Calculated properties

| Compound | Symmetry | System | Theory | Remark | Result |
|---|---|---|---|---|---|
| 4H-Cu | P63/mmc | - | LDA+SOC | - | electronic DOS in a window of about ±0.2 eV centered on the Fermi energy 0.304 states/eV per atom; mean Fermi velocity ⟨v_F⟩ 10.33 10⁵ m/s |
| Mg4SO3 | Amm2 | - | HSE06 | doubtful | harmonic average of the effective mass of holes over crystal directions 0.743 mₑ |
| SrCd2TeO6 | R-3 | - | optPBE-vdW | - | bulk modulus B_0 108 GPa |
| Hf2ZrTa3Mn6 | Cmmm | - | PBEsol | doubtful: it relaxed to a cell whose proportions differ from the given one's by over 8% | electronic DOS in a window of about ±0.4 eV centered on the Fermi energy 0.857 states/eV per atom; spin polarization around the Fermi energy -15.76 %; Hill shear modulus 87.90 GPa; Young's modulus E in the Hill approximation 231.4 GPa; highest Γ-point phonon frequency of the simulation cell 274.4 1/cm; largest single-site spin moment (m_max) 0.266 μB |
| YCuMnGe2 | I-4m2 | - | PET-OMat-S (machine-learned potential) | - | atomic volume 17.4 Å3/atom |
| RbMgBiCl6 | P312 | - | PBEsol | - | C33 13.74 GPa; C44 6.41 GPa; ν_VRH 0.326; polycrystalline longitudinal sound velocity 2.734 km s⁻¹; transverse wave speed c_T in a polycrystalline solid 1.390 km s⁻¹; elastic-constant Debye temperature T_D 146.4 K |
| Cu2HgBrCl2I | P1 | - | HSE06 | - | avg. distance from Cl to its 3 NNs 2.439 Å |
| Hf3S4Se2 | P3m1 | - | rVV10 | - | calculated band gap 0.63 eV |
| W4S3Se5 | P3m1 | -2.4% biaxial strain in the (0001) plane | r2SCAN+D3(BJ) | - | out-of-plane strain normal to (0001) 0.960 % |
| CaPb2Br6 | R-3m | - | rVV10 | - | electron effective mass 0.40 mₑ |
| Fe2Pd3Zn | P4/mmm | - | LDA (VWN) | - | calculated band gap 0.00 eV |
| HfTi3CN3 | Pm-3m | - | HSE03 | - | electronic DOS in a window of about ±0.2 eV centered on the Fermi energy 0.317 states/eV per atom; Hill shear modulus 197.7 GPa; Young's modulus E in the Hill approximation 484.0 GPa; C11 580.9 GPa; C12 147.5 GPa; C44 186.0 GPa |
| Ir3PtGe4 | P4/mmm | - | r2SCAN | - | atomic volume 14.8 Å3/atom |
| LaIrIn3 | I4mm | - | r2SCAN | doubtful: it relaxed to a cell whose proportions differ from the given one's by over 8% | electronic DOS in a window of about ±0.2 eV centered on the Fermi energy 0.567 states/eV per atom |
| SrPd2SiSb | I4mm | - | HSE12 | - | atomic volume 20.8 Å3/atom |
| Pt2CuAl | I4/mmm | - | HSE06 | - | elastic-constant Debye temperature T_D 328.4 K |